When Nb₅TaC₆ [R32] is calculated with r2SCAN meta-GGA, the cell volume per atom is 13.1 Å³/atom.

We ran GGA-PBEsol on ordered MgSe₀.₁₂₅Te₀.₈₇₅ [Fmm2] (+0.75% biaxial strain in the (100) plane) and found that its CBM effective mass is 0.17 m₀.